Relaxed structures from a DFT study of these cases:
- a regular Ge-Ge bond with added 2 H near the interface of nitrided GeO2 on Ge(001)
- a regular Ge-Ge bond near the interface of nitrided GeO2 on Ge(001)

They can include metastable forms and reference structures, such as a clean host or a free molecule. Learned potentials proposed many of the starting structures, and made any amorphous part.

A periodic cell (Ge125H6N8O56, charge +1, net moment 1 μB), relaxed in r2SCAN:
195
Lattice="11.3532 0 0 0 11.3532 0 0.4159 -0.037 28.0251" pbc="T T T"
O 5.452 0.114 0.153
O 5.698 5.543 0.223
O 0.114 6.271 0.244
Ge 10.073 4.385 0.652
Ge 4.489 10.1 0.795
Ge 1.179 1.079 0.908
Ge 7.014 6.597 0.868
Ge 7.635 1.862 1.049
H 8.75 3.013 0.995
Ge 4.474 4.479 0.983
Ge 10.683 10.684 0.979
Ge 1.51 7.14 1.103
Ge 5.911 8.53 2.08
Ge 0.139 2.974 2.173
Ge 2.94 0 2.269
Ge 8.829 0.162 2.327
Ge 5.833 2.909 2.313
Ge 0.154 8.766 2.293
Ge 8.704 5.598 2.363
Ge 2.972 5.723 2.428
Ge 4.41 1.426 3.65
Ge 10.057 7.215 3.628
Ge 7.33 9.966 3.558
Ge 1.576 4.222 3.718
Ge 4.461 7.229 3.667
Ge 10.165 1.596 3.761
Ge 7.232 4.31 3.799
Ge 1.621 9.987 3.803
Ge 5.88 0.007 5.028
Ge 0.149 5.738 5.047
Ge 0.186 0.099 5.149
Ge 3.022 2.845 5.13
Ge 5.821 5.775 5.138
Ge 8.688 8.604 5.103
Ge 8.684 2.91 5.189
Ge 3.046 8.561 5.165
Ge 7.271 1.423 6.509
Ge 4.416 4.309 6.526
Ge 10.11 4.352 6.541
Ge 1.594 7.1 6.507
Ge 7.27 7.18 6.527
Ge 4.476 9.988 6.53
Ge 10.117 10.006 6.53
Ge 1.604 1.464 6.578
Ge 5.846 2.864 7.914
Ge 8.689 5.759 7.946
Ge 0.184 8.542 7.916
Ge 3.033 0.026 7.954
Ge 8.687 0.041 7.967
Ge 0.167 2.902 7.966
Ge 2.993 5.697 7.97
Ge 5.854 8.561 7.981
Ge 4.436 1.451 9.348
Ge 7.261 4.305 9.309
Ge 1.624 9.924 9.348
Ge 10.095 1.473 9.39
Ge 1.588 4.283 9.395
Ge 4.424 7.119 9.388
Ge 10.122 7.15 9.358
Ge 7.285 9.971 9.378
Ge 0.19 11.337 10.747
Ge 5.847 0.034 10.769
Ge 3.013 2.837 10.785
Ge 8.646 2.929 10.781
Ge 0.173 5.725 10.787
Ge 5.857 5.676 10.787
Ge 3.011 8.525 10.844
Ge 8.697 8.541 10.787
Ge 1.619 1.365 12.169
Ge 7.197 1.507 12.165
Ge 4.442 4.234 12.196
Ge 10.065 4.359 12.189
Ge 7.29 7.104 12.191
Ge 10.135 9.93 12.188
Ge 4.485 9.955 12.218
Ge 1.584 7.081 12.259
Ge 11.47 2.813 13.446
Ge 8.675 0.084 13.462
Ge 3.041 5.613 13.634
Ge 5.899 8.501 13.638
Ge 3.076 0 13.66
Ge 5.766 2.817 13.718
Ge 8.684 5.772 13.709
Ge 11.476 8.471 13.694
Ge 10.042 1.478 14.893
Ge 1.534 4.101 14.88
Ge 7.357 10.036 14.914
Ge 7.278 4.239 15.01
Ge 4.473 7.055 15.033
Ge 1.638 9.898 14.987
Ge 4.385 1.377 15.259
Ge 9.999 7.204 15.293
Ge 11.558 0.087 16.178
Ge 0.336 5.682 16.277
Ge 8.713 2.872 16.388
Ge 6.03 5.771 16.442
Ge 2.743 8.147 16.362
Ge 2.52 2.545 16.54
Ge 9.062 9.256 16.512
Ge 5.978 11.271 16.511
O 1.663 6.785 16.576
O 7.286 6.953 16.937
N 1.226 1.317 17.208
H 9.639 3.725 17.246
N 10.455 10.309 17.2
O 4.932 10.184 17.457
Ge 7.225 1.578 17.814
O 11.534 4.75 17.811
N 2.952 3.618 18.03
O 5.41 5.211 18.001
O 5.669 2.418 18.089
O 3.129 8.266 18.07
N 8.082 9.353 18.096
Ge 7.317 7.753 18.52
Ge 4.688 3.75 18.634
Ge 4.53 9.032 18.719
Ge 11.076 9.618 18.814
O 1.352 10.25 18.85
Ge 1.524 0.647 18.871
Ge 1.551 4.448 18.891
O 11.183 7.874 18.887
O 5.688 7.803 19.105
O 3.179 0.958 19.316
N 8.16 1.093 19.366
Ge 8.39 10.584 19.489
O 1.876 6.001 19.616
O 8.312 6.848 19.595
O 8.52 3.988 19.82
O 0.356 0.972 20.121
O 9.988 10.166 20.089
Ge 0.465 6.871 20.188
O 1.017 3.576 20.301
O 4.127 9.693 20.273
O 4.795 3.764 20.382
O 7.087 9.958 20.462
Ge 3.881 0.002 20.612
Ge 8.847 5.544 20.59
Ge 8.426 2.423 20.67
O 10.564 5.806 20.813
O 5.379 0.838 20.883
Ge 11.607 2.322 21.211
Ge 5.37 2.499 21.459
O 1.098 7.868 21.463
O 9.906 2.394 21.632
O 7.079 2.664 21.806
O 2.841 0.071 22.001
O 8.03 5.56 22.148
Ge 7.064 9.78 22.195
O 8.093 8.38 22.476
O 1.178 2.209 22.712
H 5.66 9.768 22.738
O 4.17 2.553 22.761
O 8.036 11.108 22.813
Ge 2.764 1.507 23.003
O 5.704 7.157 23.036
Ge 7.441 6.899 23.1
Ge 1.498 7.46 23.105
O 1.561 5.683 23.331
O 3.083 8.084 23.517
O 11.574 8.355 23.927
Ge 4.463 7.275 24.251
Ge 8.338 11.251 24.519
O 2.959 0.873 24.613
O 8.951 1.522 24.641
O 4.134 5.6 24.652
Ge 2.455 5.144 24.775
O 7.824 6.8 24.781
O 9.34 9.909 25.073
Ge 11.024 9.435 25.178
O 2.515 3.471 25.288
O 0.415 11.037 25.31
O 6.766 11.14 25.354
O 10.392 5.816 25.733
O 4.894 8.159 25.708
Ge 2.051 0.027 25.848
H 11.061 1.936 25.927
H 7.117 4.054 25.919
N 8.127 4.15 25.866
O 1.804 6.325 25.895
Ge 8.652 5.862 25.98
Ge 8.914 2.538 26.078
O 2.604 9.76 26.137
O 5.061 1.996 26.152
O 10.613 2.541 26.537
Ge 3.438 2.595 26.565
Ge 11.613 6.717 26.574
O 11.248 8.432 26.619
Ge 6.312 0.861 26.673
Ge 3.88 8.869 26.968
N 2.291 1.26 27.176
N 7.839 1.638 27.253
O 8.382 6.839 27.418
H 10.507 10.375 27.633
O 3.723 3.799 27.813
O 3.081 7.596 27.889

A periodic cell (Ge125H6N8O56), relaxed in r2SCAN:
195
Lattice="11.3532 0 0 0 11.3532 0 0.4159 -0.037 28.0251" pbc="T T T"
O 5.545 0.07 0.193
O 5.724 5.492 0.196
O 0.101 6.236 0.233
H 1.402 3.984 0.541
Ge 1.224 0.942 0.814
Ge 6.968 6.614 0.812
Ge 4.514 10.063 0.803
Ge 9.835 3.897 1.005
Ge 4.502 4.435 0.956
Ge 1.51 7.087 1.046
Ge 10.659 10.621 0.96
Ge 7.45 1.61 1.234
H 8.711 2.738 1.489
Ge 0.675 3.166 1.637
Ge 5.904 8.495 2.093
Ge 8.58 5.587 2.322
Ge 0.177 8.708 2.252
Ge 2.93 11.27 2.268
Ge 5.752 2.869 2.402
Ge 2.988 5.696 2.4
Ge 8.906 0.079 2.462
Ge 10.083 7.129 3.575
Ge 7.34 9.886 3.577
Ge 4.352 1.348 3.693
Ge 10.296 1.669 3.702
Ge 1.575 4.178 3.682
Ge 4.461 7.175 3.66
Ge 7.222 4.222 3.843
Ge 1.586 9.928 3.818
Ge 0.116 5.641 5.021
Ge 5.864 11.284 5.031
Ge 0.118 0.041 5.13
Ge 2.947 2.761 5.134
Ge 5.809 5.721 5.137
Ge 3.026 8.496 5.149
Ge 8.675 8.482 5.082
Ge 8.681 2.777 5.173
Ge 7.231 1.366 6.52
Ge 4.378 4.239 6.502
Ge 10.058 4.272 6.529
Ge 1.571 7.022 6.483
Ge 7.25 7.111 6.545
Ge 4.447 9.925 6.53
Ge 10.103 9.912 6.513
Ge 1.544 1.377 6.587
Ge 5.803 2.806 7.903
Ge 2.975 5.638 7.949
Ge 8.672 5.695 7.943
Ge 0.165 8.465 7.899
Ge 3.008 11.326 7.945
Ge 8.667 11.321 7.936
Ge 0.136 2.849 7.954
Ge 5.834 8.512 7.973
Ge 4.402 1.403 9.348
Ge 7.227 4.253 9.299
Ge 1.598 9.865 9.334
Ge 10.067 1.416 9.375
Ge 1.563 4.231 9.384
Ge 4.399 7.07 9.38
Ge 10.103 7.095 9.354
Ge 7.265 9.927 9.374
Ge 5.831 0.001 10.75
Ge 0.171 11.292 10.724
Ge 2.99 2.797 10.774
Ge 8.621 2.882 10.755
Ge 5.84 5.638 10.77
Ge 0.162 5.686 10.77
Ge 2.992 8.486 10.828
Ge 8.683 8.501 10.768
Ge 1.596 1.325 12.157
Ge 7.176 1.476 12.158
Ge 4.417 4.207 12.184
Ge 10.047 4.323 12.166
Ge 7.274 7.075 12.18
Ge 4.469 9.928 12.204
Ge 10.115 9.895 12.178
Ge 1.559 7.054 12.254
Ge 8.659 0.059 13.434
Ge 11.453 2.785 13.412
Ge 3.025 5.594 13.607
Ge 5.893 8.488 13.614
Ge 3.065 11.328 13.642
Ge 5.756 2.806 13.7
Ge 8.684 5.758 13.687
Ge 11.462 8.456 13.684
Ge 1.501 4.096 14.849
Ge 10.03 1.455 14.861
Ge 7.341 10.031 14.911
Ge 7.269 4.242 14.999
Ge 4.458 7.048 15.003
Ge 1.628 9.882 14.989
Ge 4.367 1.371 15.24
Ge 9.978 7.21 15.298
Ge 11.548 0.087 16.145
Ge 0.322 5.689 16.241
Ge 8.713 2.862 16.345
Ge 2.746 8.128 16.346
Ge 6.022 5.795 16.409
Ge 2.509 2.551 16.493
Ge 9.037 9.273 16.517
Ge 5.958 11.276 16.492
O 1.685 6.747 16.565
O 7.245 7.01 16.927
N 1.203 1.337 17.175
H 9.645 3.7 17.212
N 10.444 10.321 17.188
O 4.933 10.161 17.436
Ge 7.226 1.588 17.776
O 11.517 4.768 17.784
N 2.949 3.626 17.988
O 5.382 5.263 17.974
O 5.693 2.472 18.056
O 3.157 8.224 18.058
N 8.057 9.403 18.122
Ge 7.314 7.784 18.517
Ge 4.682 3.784 18.589
Ge 4.531 9.028 18.713
Ge 1.539 0.662 18.822
Ge 1.548 4.462 18.838
Ge 11.1 9.633 18.781
O 1.377 10.262 18.802
O 11.213 7.891 18.867
O 3.207 0.97 19.23
O 5.722 7.855 19.187
N 8.191 1.141 19.328
O 8.371 6.892 19.546
Ge 8.427 10.631 19.499
O 1.895 6.003 19.58
O 8.537 4.051 19.818
O 0.403 0.978 20.107
O 10.033 10.194 20.066
O 0.991 3.606 20.249
Ge 0.501 6.889 20.162
O 4.795 3.81 20.34
O 4.14 9.729 20.251
Ge 3.904 0.045 20.549
Ge 8.444 2.468 20.63
Ge 8.873 5.607 20.58
O 7.218 10.123 20.639
O 5.394 0.894 20.817
O 10.588 5.86 20.827
Ge 11.623 2.342 21.174
Ge 5.382 2.547 21.408
O 1.171 7.873 21.43
O 9.921 2.414 21.596
O 7.092 2.702 21.77
O 2.846 0.137 21.919
O 8.026 5.689 22.12
Ge 7.318 10.002 22.374
O 8.237 8.511 22.58
O 1.201 2.265 22.671
O 4.195 2.595 22.719
Ge 2.782 1.551 22.949
O 5.731 7.336 22.976
H 5.939 10.051 22.983
O 8.366 11.289 23.003
Ge 7.463 7.041 23.074
Ge 1.538 7.435 23.071
O 1.652 5.662 23.274
O 3.085 8.111 23.54
O 11.567 8.249 23.899
Ge 4.506 7.329 24.218
O 3.003 0.854 24.525
O 4.206 5.638 24.584
Ge 8.636 0.01 24.732
Ge 2.541 5.12 24.721
O 7.733 6.852 24.772
O 9.389 1.537 25.166
O 2.634 3.432 25.186
Ge 11.124 9.354 25.173
O 9.447 9.869 25.189
O 0.507 10.952 25.177
H 7.115 4.103 25.347
O 7.016 11.232 25.453
N 8.079 4.197 25.64
O 10.354 5.863 25.686
O 4.948 8.164 25.702
Ge 2.104 -0.004 25.751
Ge 8.611 5.893 25.913
O 1.812 6.178 25.896
O 5.066 1.826 26.023
O 2.677 9.743 26.084
Ge 8.863 2.743 26.355
Ge 3.497 2.528 26.479
Ge 11.631 6.637 26.57
O 11.399 8.381 26.613
Ge 6.362 0.888 26.725
Ge 3.911 8.85 26.958
N 2.356 1.195 27.101
O 10.2 3.391 27.298
N 7.721 1.844 27.447
O 8.397 6.81 27.4
O 3.946 3.751 27.644
H 10.466 10.321 27.617
O 3.095 7.563 27.839

A periodic cell (Ge125H6N8O56, charge +1, net moment 1 μB), relaxed in r2SCAN:
195
Lattice="11.3532 0 0 0 11.3532 0 0.4159 -0.037 28.0251" pbc="T T T"
O 5.426 0.092 0.16
O 5.617 5.439 0.225
O 0.041 6.781 0.371
Ge 10.39 4.049 0.581
Ge 6.902 6.586 0.731
Ge 4.495 10.074 0.82
Ge 1.182 0.944 0.916
Ge 4.397 4.411 1.025
Ge 10.669 10.603 1.01
Ge 7.501 1.796 1.185
Ge 1.579 7.288 1.152
H 8.536 2.916 1.409
Ge 8.773 5.518 1.995
Ge 5.861 8.446 2.096
Ge 8.759 0.046 2.308
Ge 0.152 2.717 2.278
Ge 2.95 11.288 2.297
Ge 5.721 2.851 2.394
Ge 2.909 5.696 2.424
Ge 0.206 8.805 2.417
Ge 10.076 7.102 3.505
Ge 7.291 4.302 3.647
Ge 7.301 9.862 3.562
Ge 4.347 1.376 3.718
Ge 1.534 4.165 3.71
Ge 4.415 7.165 3.682
Ge 10.083 1.446 3.802
Ge 1.641 10.011 3.909
Ge 0.116 5.678 5.027
Ge 8.687 8.474 5.042
Ge 5.862 11.294 5.031
Ge 8.653 2.891 5.14
Ge 5.875 5.739 5.072
Ge 0.166 0.072 5.226
Ge 2.969 2.808 5.159
Ge 3.048 8.521 5.201
Ge 7.25 1.395 6.479
Ge 4.438 4.273 6.474
Ge 10.083 4.305 6.528
Ge 1.569 7.052 6.491
Ge 7.261 7.133 6.525
Ge 10.095 9.911 6.505
Ge 1.569 1.456 6.633
Ge 4.473 9.947 6.557
Ge 8.676 -0.005 7.926
Ge 5.831 2.826 7.898
Ge 3.006 5.661 7.933
Ge 8.672 5.714 7.94
Ge 0.17 8.49 7.916
Ge 3.019 -0.004 7.963
Ge 0.135 2.891 7.991
Ge 5.859 8.526 7.988
Ge 4.424 1.427 9.344
Ge 7.241 4.27 9.302
Ge 1.603 9.891 9.342
Ge 10.072 1.432 9.379
Ge 1.589 4.269 9.384
Ge 4.412 7.088 9.378
Ge 10.101 7.112 9.351
Ge 7.281 9.953 9.373
Ge 0.177 11.313 10.742
Ge 5.842 0.019 10.764
Ge 3.005 2.817 10.779
Ge 8.627 2.895 10.771
Ge 0.167 5.71 10.775
Ge 5.846 5.651 10.781
Ge 3 8.502 10.834
Ge 8.694 8.524 10.781
Ge 1.608 1.348 12.162
Ge 7.181 1.494 12.171
Ge 4.431 4.214 12.191
Ge 10.055 4.339 12.168
Ge 1.56 7.074 12.248
Ge 7.277 7.093 12.179
Ge 4.474 9.94 12.205
Ge 10.126 9.915 12.191
Ge 11.461 2.804 13.435
Ge 8.662 0.071 13.461
Ge 3.014 5.601 13.602
Ge 5.888 8.493 13.63
Ge 3.073 -0.011 13.654
Ge 5.76 2.815 13.728
Ge 8.681 5.769 13.694
Ge 11.478 8.473 13.703
Ge 10.032 1.476 14.88
Ge 1.52 4.104 14.866
Ge 7.334 10.037 14.918
Ge 7.272 4.255 15.013
Ge 4.433 7.045 14.989
Ge 1.645 9.898 15.004
Ge 4.377 1.368 15.261
Ge 9.986 7.213 15.284
Ge 11.557 0.1 16.171
Ge 0.333 5.705 16.254
Ge 8.712 2.88 16.372
Ge 5.982 5.796 16.41
Ge 2.763 8.146 16.384
Ge 2.514 2.549 16.527
Ge 9.051 9.279 16.512
Ge 5.97 11.272 16.535
O 1.657 6.803 16.586
O 7.121 7.108 16.85
N 1.217 1.332 17.208
H 9.647 3.723 17.23
N 10.454 10.321 17.188
O 4.954 10.161 17.486
Ge 7.225 1.606 17.806
O 11.515 4.77 17.776
N 2.938 3.613 18.023
O 5.372 5.263 17.987
O 5.686 2.479 18.076
O 3.212 8.198 18.084
N 8.077 9.39 18.103
Ge 7.316 7.775 18.481
Ge 4.674 3.787 18.625
Ge 4.566 9.023 18.768
Ge 11.093 9.631 18.794
O 1.377 10.249 18.794
Ge 1.552 0.645 18.858
Ge 1.521 4.439 18.86
O 11.229 7.893 18.868
O 5.766 7.854 19.248
O 3.21 0.957 19.291
N 8.197 1.138 19.337
O 8.437 6.73 19.269
Ge 8.41 10.628 19.481
O 1.887 5.974 19.595
O 8.624 3.996 19.808
O 10.008 10.184 20.069
O 0.433 0.931 20.162
O 0.854 3.599 20.226
Ge 0.514 6.897 20.172
O 4.125 9.719 20.295
O 4.759 3.797 20.374
Ge 8.885 5.598 20.497
O 7.106 10.121 20.509
Ge 3.903 0.036 20.617
Ge 8.452 2.447 20.661
O 5.392 0.893 20.875
O 10.566 5.934 20.864
Ge 11.609 2.311 21.205
O 1.252 7.883 21.398
Ge 5.376 2.553 21.455
O 9.912 2.331 21.645
O 7.088 2.745 21.767
O 7.906 5.738 21.939
O 2.877 0.114 22.015
Ge 7.129 9.996 22.248
O 8.14 8.567 22.423
O 1.223 2.285 22.677
O 4.201 2.588 22.78
H 5.738 9.929 22.825
O 8.066 0.014 22.863
Ge 2.783 1.551 23.013
Ge 7.579 7.051 23.042
Ge 1.558 7.519 23.068
O 5.85 7.205 23.247
O 1.586 5.756 23.373
O 3.141 8.133 23.52
O 11.586 8.431 23.775
Ge 4.496 7.343 24.32
O 8.498 6.861 24.493
Ge 8.4 0.121 24.581
O 2.92 0.922 24.633
Ge 2.431 5.216 24.843
O 4.111 5.693 24.764
O 9.159 1.647 24.97
Ge 10.954 9.475 25.014
O 9.29 10.002 24.953
O 0.388 11.04 25.184
O 2.487 3.529 25.307
O 6.804 -0.025 25.359
O 4.906 8.287 25.738
Ge 1.967 0.048 25.822
H 6.983 4.167 25.946
N 7.989 4.256 25.858
Ge 8.594 5.943 25.952
O 1.711 6.33 25.985
O 4.957 2.009 26.175
O 2.526 9.785 26.192
Ge 8.818 2.711 26.347
O 10.305 5.678 26.261
O 11.045 8.459 26.435
Ge 3.338 2.598 26.588
Ge 6.239 0.934 26.718
Ge 11.552 6.814 26.674
Ge 3.853 8.94 26.991
N 2.199 1.252 27.179
O 7.922 7.032 27.162
O 10.263 2.889 27.306
N 7.653 1.806 27.394
H 10.588 10.16 27.665
O 3.61 3.749 27.887
H 0.697 4.542 27.907
O 3.16 7.598 27.896

A periodic cell (Ge125H6N8O56, charge +2), relaxed in r2SCAN:
195
Lattice="11.3532 0 0 0 11.3532 0 0.4159 -0.037 28.0251" pbc="T T T"
O 5.635 5.474 0.149
O 5.516 11.328 0.111
O 11.308 5.953 0.171
Ge 1.185 0.95 0.843
Ge 6.877 6.613 0.767
Ge 4.477 10.033 0.78
Ge 4.432 4.403 0.944
Ge 10.279 4.462 0.926
Ge 10.634 10.622 0.919
Ge 1.479 7.026 1.055
Ge 7.58 1.823 1.204
H 8.658 2.957 1.321
Ge 5.856 8.488 2.082
Ge 0.265 2.806 2.209
Ge 0.099 8.681 2.2
Ge 2.939 11.28 2.239
Ge 8.8 0.064 2.321
Ge 5.733 2.845 2.345
Ge 8.529 5.642 2.29
Ge 2.963 5.651 2.406
Ge 10.058 7.135 3.589
Ge 7.31 9.886 3.563
Ge 4.352 1.354 3.678
Ge 4.432 7.174 3.664
Ge 1.592 9.895 3.74
Ge 10.124 1.515 3.755
Ge 1.591 4.187 3.753
Ge 7.197 4.22 3.781
Ge 0.127 5.677 5.047
Ge 5.856 11.295 5.02
Ge 0.189 0.032 5.11
Ge 5.823 5.736 5.117
Ge 3.019 8.511 5.146
Ge 8.662 8.515 5.083
Ge 2.998 2.774 5.161
Ge 8.669 2.856 5.176
Ge 7.246 1.368 6.502
Ge 4.417 4.258 6.516
Ge 10.084 4.3 6.543
Ge 1.578 7.056 6.502
Ge 7.251 7.126 6.54
Ge 4.448 9.938 6.527
Ge 10.107 9.945 6.497
Ge 1.572 1.399 6.59
Ge 5.838 2.82 7.907
Ge 8.673 5.712 7.945
Ge 0.172 8.504 7.902
Ge 8.677 11.339 7.938
Ge 0.144 2.852 7.96
Ge 2.99 5.655 7.951
Ge 5.832 8.522 7.973
Ge 3.018 11.334 7.953
Ge 4.42 1.415 9.345
Ge 7.246 4.266 9.315
Ge 10.076 1.426 9.387
Ge 1.578 4.242 9.383
Ge 4.407 7.082 9.391
Ge 10.108 7.116 9.351
Ge 1.606 9.884 9.351
Ge 7.271 9.935 9.369
Ge 0.178 11.304 10.74
Ge 5.841 0.007 10.753
Ge 3.005 2.806 10.775
Ge 8.634 2.893 10.769
Ge 5.845 5.646 10.78
Ge 0.171 5.7 10.764
Ge 2.999 8.495 10.839
Ge 8.686 8.512 10.772
Ge 1.608 1.338 12.166
Ge 7.185 1.483 12.165
Ge 4.422 4.215 12.196
Ge 10.063 4.336 12.175
Ge 7.281 7.083 12.188
Ge 4.477 9.936 12.214
Ge 10.118 9.902 12.187
Ge 1.565 7.059 12.262
Ge 8.663 0.066 13.445
Ge 11.465 2.795 13.426
Ge 3.025 5.596 13.622
Ge 5.896 8.489 13.625
Ge 3.074 -0.016 13.652
Ge 5.76 2.808 13.707
Ge 8.69 5.763 13.696
Ge 11.465 8.458 13.691
Ge 10.037 1.462 14.873
Ge 1.506 4.097 14.876
Ge 7.344 10.034 14.916
Ge 7.274 4.242 15.002
Ge 4.461 7.048 15.016
Ge 1.632 9.888 14.991
Ge 4.374 1.378 15.257
Ge 9.986 7.207 15.31
Ge 11.558 0.092 16.159
Ge 0.325 5.686 16.271
Ge 2.745 8.134 16.349
Ge 8.716 2.868 16.358
Ge 6.022 5.782 16.422
Ge 2.515 2.556 16.525
Ge 9.046 9.273 16.514
Ge 5.964 11.277 16.506
O 1.689 6.749 16.566
O 7.251 6.997 16.922
N 1.219 1.329 17.197
H 9.65 3.714 17.217
N 10.45 10.322 17.192
O 4.923 10.193 17.466
Ge 7.229 1.59 17.791
O 11.528 4.775 17.822
N 2.954 3.63 18.022
O 5.409 5.238 17.995
O 5.683 2.441 18.093
O 3.148 8.235 18.06
N 8.06 9.395 18.111
Ge 7.309 7.781 18.508
Ge 4.692 3.771 18.621
Ge 4.525 9.032 18.719
Ge 11.096 9.629 18.786
O 1.373 10.257 18.829
Ge 1.533 0.656 18.851
Ge 1.557 4.466 18.881
O 11.19 7.882 18.86
O 5.714 7.85 19.17
O 3.185 0.978 19.31
N 8.187 1.126 19.342
Ge 8.427 10.619 19.489
O 1.871 6.014 19.635
O 8.35 6.891 19.557
O 8.504 4.027 19.823
O 0.381 0.978 20.121
O 10.025 10.18 20.073
Ge 0.445 6.879 20.165
O 1.02 3.605 20.301
O 4.127 9.705 20.271
O 4.802 3.789 20.376
Ge 3.894 0.015 20.592
Ge 8.44 2.448 20.648
Ge 8.832 5.587 20.571
O 7.206 10.08 20.611
O 10.545 5.84 20.839
O 5.388 0.858 20.868
Ge 11.621 2.336 21.196
Ge 5.383 2.519 21.437
O 1.047 7.893 21.461
O 9.919 2.425 21.619
O 7.095 2.666 21.803
O 2.869 0.078 21.998
O 7.957 5.669 22.106
Ge 7.284 9.987 22.34
O 8.178 8.489 22.614
O 1.198 2.224 22.703
O 4.196 2.564 22.762
O 5.638 7.353 22.945
Ge 2.784 1.52 22.978
Ge 7.367 7.019 23.031
H 5.916 10.08 22.964
O 8.386 11.245 22.958
Ge 1.458 7.426 23.071
O 1.598 5.655 23.28
O 2.981 8.123 23.584
O 11.496 8.124 24.03
Ge 4.435 7.354 24.202
O 2.976 0.86 24.6
O 4.15 5.669 24.627
Ge 8.603 -0.005 24.68
Ge 2.499 5.117 24.705
O 7.581 6.793 24.745
O 9.419 1.521 25.091
O 2.576 3.44 25.202
Ge 11.041 9.313 25.224
O 9.374 9.86 25.244
O 0.44 10.902 25.167
O 6.954 -0.021 25.345
O 10.234 5.753 25.649
H 6.983 4.031 25.713
O 4.855 8.212 25.684
Ge 2.01 0.007 25.776
N 7.989 4.161 25.757
Ge 8.489 5.883 25.88
O 1.714 6.092 25.934
O 5.04 1.933 26.192
O 2.539 9.771 26.249
Ge 8.831 2.672 26.277
Ge 3.408 2.547 26.517
Ge 11.51 6.572 26.477
Ge 6.341 0.872 26.72
O 11.261 8.291 26.679
H 11.169 2.921 26.82
Ge 3.825 8.821 26.976
N 2.145 1.29 27.091
O 10.344 3.282 27.189
N 7.776 1.752 27.4
O 8.328 6.806 27.367
H 10.475 10.376 27.553
O 3.655 3.735 27.793
O 3.003 7.483 27.809
